Within DFT (PBEsol), monoclinic Ti₃Si₅Ge (C2, #5) (-1.5% uniaxial strain along [100]) is found to have a computed energy band gap of 0.00 eV.